{"formula": "Pd₆NiAl₂ intermetallic", "case": "(001)-oriented film, ~12 Å thick ({110} of the parent tetragonal lattice), outermost Al replaced by Mg", "xc": "DFT (r2SCAN)", "net moment [μB/atom]": 0.14}
{"formula": "strontium scandium zirconium oxide Sr₂ScZrO₆", "sg": "P2₁/c", "xc": "DFT (r2SCAN)", "lattice constant a [Å]": 5.783, "lattice constant b [Å]": 5.824, "lattice constant c [Å]": 10.02, "density [g/cm³]": 4.904, "mean distance to the nearest neighbour [Å]": 2.178, "β of the conventional cell [°]": 125.2}
{"formula": "chromium gold fluoride CrAuF₆", "sg": "R3̄", "case": "Mn_Cr, 1/4 substitution", "xc": "DFT (r2SCAN)", "net spin moment of the cell [μB]": 5, "largest spin moment on one atom [μB]": 2.681}
{"formula": "ZrIrPdAl", "sg": "F-43m", "case": "neutral Al vacancy, 32-atom cell", "xc": "r²SCAN-L", "density of states within about 0.4 eV of the Fermi level [states/eV per atom]": 0.552}
{"formula": "CuSbSe(100) surface", "sg": "Pmn2₁", "case": "7.7 Å thick layer", "xc": "DFT-PBEsol", "surface energy [J/m2]": 0.45}
{"formula": "RhPtGe2", "sg": "Pmn21", "case": "(010) surface, 11.1 Å film", "xc": "hybrid DFT (HSE06)", "calculated band gap [eV]": 0.00}
{"formula": "scandium vanadium boride ScV₂B₆", "sg": "P6/mmm", "case": "neutral Bᵢ, 27-atom cell, μ_i = μ_i(pure element)", "xc": "DFT (LDA)", "remark": "doubtful: it includes the strain energy of another functional's geometry", "defect formation energy [eV]": 3.21}
{"formula": "ZrNi2Sn", "sg": "P63/mmc", "case": "(10-10) surface, 3.7 Å film", "xc": "hybrid DFT (HSE06)", "density of states within about 0.2 eV of the Fermi level [states/eV per atom]": 0.414}
{"formula": "thallium manganese tin bromide Tl₂MnSnBr₆", "sg": "R3̄", "xc": "DD-r²SCANH", "calculated band gap [eV]": 3.15}
{"formula": "TiPdAl intermetallic", "sg": "P6₃/mmc", "xc": "hybrid DFT (HSE06)", "density of states within about 0.2 eV of the Fermi level [states/eV per atom]": 0.544}
{"formula": "barium bismuth selenide Ba₈Bi₅Se", "sg": "I4̄", "case": "neutral V_Bi (site 1 of 2), 28-atom cell, μ_i = μ_i(pure element)", "xc": "DFT (LDA)", "remark": "doubtful: it includes the strain energy of another functional's geometry", "defect formation energy [eV]": 1.34}
{"formula": "Ba₂PI", "sg": "R3̄m", "case": "neutral V_Ba, 28-atom cell, μ_i = μ_i(pure element)", "xc": "PET-OMat-S (machine-learned potential)", "defect formation energy [eV]": 4.28}
{"formula": "zirconium tin selenide ZrSnSe₄", "sg": "P2₁/m", "xc": "rVV10", "volume [Å³/atom]": 26.9}
{"formula": "RuBiPb intermetallic", "sg": "Fdd2", "xc": "r²SCAN+rVV10+SOC", "volume [Å³/atom]": 24.0}
{"formula": "potassium rhodium selenide KRhSe₂", "sg": "R3̄m", "case": "(112̄0) surface, 9.6 Å thick layer", "xc": "hybrid DFT (HSE06)", "calculated smallest direct gap [eV]": 1.020}
{"formula": "zirconium silicide ZrSi₂", "sg": "C2/c", "case": "Bi_Si (next to 4 Si and 4 Zr), 1/20 substitution", "xc": "DFT-PBEsol", "density of states within about 0.4 eV of the Fermi level [states/eV per atom]": 0.328}
{"formula": "Sr₂AcYO₄I₂", "sg": "Amm2", "xc": "MACE-MPA-0+D3(BJ) (machine-learned potential)", "remark": "doubtful: the cell and its end members may not have kept one structure", "energy of mixing from SrAcO2I and SrYO2I in the I4mm structure [meV/atom]": 6.595}
{"formula": "magnesium iridium platinum silicide Mg₄IrPtSi₂", "sg": "P6̄m2", "case": "neutral V_Si (next to 3 Pt), 32 atoms/cell", "xc": "vdW-DF3-opt1", "density of states within about 0.4 eV of the Fermi level [states/eV per atom]": 0.274}
{"formula": "indium gallium aluminum antimonide InGa₅AlSb₇", "sg": "Cm", "case": "neutral Sb_Ga (site 4 of 5), 28 atoms/cell", "xc": "DFT (r2SCAN)", "calculated gap between filled and empty levels [eV]": 0.000}
{"formula": "lanthanum selenide LaSe₂", "sg": "P2₁/c", "case": "(001) surface, 4.2 Å thick layer", "xc": "DFT (LDA)", "ionization energy [eV]": 5.98}
{"formula": "TaRu3", "case": "(0001) film, about 9 Å thick", "xc": "DFT-PBEsol", "density of states within about 0.2 eV of the Fermi level [states/eV per atom]": 0.899}
{"formula": "cesium sodium vanadium chloride Cs₂NaVCl₆", "sg": "Fm3̄m", "xc": "hybrid DFT (HSE06)", "largest spin moment on one atom [μB]": 1.911}
{"formula": "ordered Mg₀.₃₇₅Zn₀.₆₂₅O", "sg": "R3m", "case": "neutral V_Zn (site 4 of 5), 48-atom cell, μ_i = μ_i(pure element)", "xc": "WC", "remark": "doubtful: it includes the strain energy of another functional's geometry", "defect formation energy [eV]": 6.05}
{"formula": "KH₃O₂", "sg": "P2₁/c", "case": "neutral V_H (site 1 of 3), 24-atom cell, μ_i = μ_i(pure element)", "xc": "LAK", "remark": "doubtful: it includes the strain energy of another functional's geometry", "defect formation energy [eV]": 2.92}